DFT results

When a Ga atom (with a share of the trapped electrons; neighbours O at 1.89, 1.90 and 1.91 Å; nearest metal Zn at 2.46 Å; 2.65 Å from the defect) at interstitial H (charge -1; as a hydroxyl; nearest metals In at 2.6 Å, Zn at 2.6 Å, Ga at 2.7 Å, In at 2.7 Å and In at 2.7 Å) in amorphous InGaZnO4 is calculated with DFT (r2SCAN) (remark: such values missed their lab check; a learned potential made the glass; metals trap two of the electrons, and in HSE06 such forms are almost never as stable as charge +1), the NQCC C_Q for Ga-71 is -20.0 MHz and the asymmetry ηQ of the quadrupole coupling tensor is 0.49.

When gaseous WOS (name: oxosulfidotungsten) is calculated with B2GP-PLYP-D3(BJ)//ωB97X-D3(BJ) (remark: a ground state's spin is unsure), the singlet–triplet electronic energy gap (ET − ES) is 0.04 eV.

When gaseous NiCl(OH)⁻ (doublet, anion of: chloro(hydroxo)nickel) is calculated with ωB97X-D3(BJ), the Ni–Cl distance is 2.164 angstrom, the Ni–O distance is 1.825 angstrom and the bond angle ∠(Cl–Ni–O) is 178 degrees.

When interstitial H at the C core of the basal 90° Shockley partial in SiC (space group P63mc) (4H polytype, Burgers vector 1/3⟨1-100⟩, line along ⟨11-20⟩, glide plane (0001), core structure: glide set, with the single-period reconstruction, one defect per 12.3 Å of line) is calculated with DFT (r2SCAN) (remark: this method missed its lab check in Si; the clean core has a lower form, which was corrected for), the Eb to the dislocation (Eb > 0 attractive), EF − E_VBM = 0.51 eV is 1.47 eV and the Eb to the dislocation (Eb > 0 attractive), EF − E_VBM = 2.07 eV is 2.01 eV.

We ran ωB97M-V/SMD//B3LYP-D4 with no outer waters on the aqueous species AuBr2(H2O)2⁺ (square planar, singlet) and found that its IAO net charge q(Au) is 1.17 e, its average Br ligand charge (IAO) is -0.30 e, its average net charge per water ligand from IAO population analysis is 0.21 e and its IAO partial charge of the most positively charged hydrogen atom is 0.464 e.

We ran r²SCAN+rVV10 on a substrate-free ZrO2 film 2 cation layers thick, cut parallel to the (110) plane of the tetragonal P42/nmc crystal (indexed on a 3.6 × 3.6 × 5.2 Å cell, in-plane lattice relaxed, with areas as cut, bare, held to its symmetry) (remark: not checked against measurements; the film left that phase as it relaxed, and what it became depends on the search) and found that its ⟨q_Bader⟩ of cations in cation layer 1 (surface layer = 1, average of both faces) is 2.60 e.

When perovskite SrTiO3 with 2 La for Sr and 2 Sc for Ti in 8 formula units (one quasi-random cell, stress-free, space group Cc, pseudocubic axes a ≤ b ≤ c) is calculated with DFT (LDA) (remark: the same calculation in r2SCAN+rVV10 missed its lab check; the cell is polar, so this may be a frozen ferroelectric's response; its symmetry isn't settled; omits the quantum motion that keeps real SrTiO3 non-polar), the soft TO mode frequency for E ∥ a is 141 cm-1, the ω_soft (E ∥ b) is 141 cm-1, the soft-mode wavenumber along c is 58 cm-1, the fractional soft-mode contribution to ε_ion along a is 0.18, the proportion of the ionic dielectric response along b arising from the soft phonon is 0.18 and the relative contribution of the soft mode to the lattice dielectric constant along c is 0.12.

When the reaction cyclo[C(CHC)CHCHCHCH]* → cyclo[C(CHC)CCHCHCH]* + H* on Al-terminated RuAl(100) is calculated with rev-vdW-DF2 (remark: the program warned about an electronic state), the dTS(C-H), breaking bond is 1.25 angstrom, the ν_imag of the transition state (magnitude, slab frozen) is 99 cm-1, the net atomic Bader charges summed over the adsorbate in the transition state is -2.41 e and the ZPE difference between transition state and initial state is -0.12 eV.

When a vacancy of Mg next to interstitial H in MgO (space group Fm-3m) (charge +1, spin 1, about Cs symmetry, nucleus: O with 5 Mg at 2.12 to 2.24 Å, with the most spin) is calculated with hybrid DFT (HSE06) (remark: HSE06, which gave the structure, may spread the hole too far), the a_iso(¹⁷O) is -22.5 MHz, the oxygen-17 anisotropic hyperfine constant b, defined by A∥ = a + 2b is -56.4 MHz, the ¹⁷O CQ is -14.3 MHz, the asymmetry of the EFG tensor is 0.02, the site spin magnetisation (Voronoi-cell integration) is 0.764 electrons and the s-orbital spin population in the atom's PAW sphere is 0.011 electrons.

When gaseous Ir(MeCp)(chd)⁻ (doublet, rearranged, anion of: (1,3-cyclohexadiene)(methylcyclopentadienyl)iridium) is calculated with ωB97X-D3(BJ) (remark: the ion is at best metastable), the shortest Ir–C distance is 2.064 angstrom.

We ran DFT-PBEsol on the band of the N-H stretch of hydrogen-bonded NH2 bonded to Si (one mode per cell) at the reacting site after the step N-H* + Hf(NMe2)4 → N-Hf(NMe2)3* + HNMe2 on (0001) face of beta-Si3N4 carrying 6.0 NH2 sites and 6.0 NH sites per nm² (1.5 nm² cell) (remark: not checked against measurements; the product may have lower forms) and found that its surface-normal component of the infrared intensity per cell is 93 km/mol.

When the reaction [C6H13S]* + Ru(EtCp)2 → EtCp* + [C6H13S]Ru(EtCp) (Ru(EtCp)2 = bis(ethylcyclopentadienyl)ruthenium) at a full inhibitor layer of hexanethiol (bound by HexSH → C6H13S* + ½ H2; 6.1 per nm²) on clean Cu(111) (1.48 nm² cell, gas at 10 Pa) is calculated with transition-state theory on r²SCAN+rVV10 (remark: not checked against measurements; a structure isn't fully relaxed; an inhibitor lifts off the surface, over an unknown barrier; from a constrained structure, not a true saddle; its electronic state is in doubt; with estimated vibrations), the log10 of the attempt frequency for reaction from the adsorbed state in s⁻¹ at 250 °C is 13.9 and the log10 of the forward rate constant from the adsorbed state (s⁻¹) at 250 °C is -53.2.

We ran scalar-relativistic ωB97M-V on the isolated neutral Ca–Lu diatomic system (lowest electronic state found, head-on collision, by centre-of-mass energy) (remark: not checked against measurements) and found that its distance of closest approach r0 at E = 1000 eV is 0.602 angstrom and its distance of closest approach r0 at E = 3000 eV is 0.4298 angstrom.

We ran ωB97M-V//r²SCAN+rVV10 on the etch step (*Si)2SiCl2 + HCl(g) → (*Si)SiCl3 + *SiH (HCl breaking the Si-Si back bond; once the site has reacted with 1 HCl) on Si(100)-(2×1) passivated with one Cl per dimer atom (two per dimer) (1.18 nm² cell) (remark: not checked against measurements; includes the strain of a crowded layer) and found that its E_ads before reaction (negative = bound) is -0.18 eV and its reaction energy from the separated reactants to the product is -0.80 eV.

When pyrrole adsorbed on hydroxylated α-Al2O3(0001), with 15.3 bridging OH per nm² (coverage 0.73 per nm², intact) is calculated with ωB97M-V//r²SCAN+rVV10 (remark: not checked against measurements), the adsorption energy (negative if bound) is -0.66 eV.

When gaseous WCp2H⁺ (cation of: bis(cyclopentadienyl)hydridotungsten) is calculated with ωB97M-V//ωB97X-D3(BJ), the lowest-energy spin multiplicity is 3.